First-principles data

stishovite (silica) (P4₂/mnm) was studied in r2SCAN+D3(BJ) (remark: doubtful: it includes the strain energy of another functional's geometry), where its energy relative to the P3221 structure equals 91.51 meV/atom. Within PBE, Se (Pm-3m) (remark: doubtful: it includes the strain energy of another functional's geometry) is found to have an energy relative to the P3221 structure of 148.5 meV/atom. Within SCAN, rutile germanium dioxide (P4₂/mnm) (remark: doubtful: it includes the strain energy of another functional's geometry) is found to have an energy relative to the P3221 structure of -94.63 meV/atom.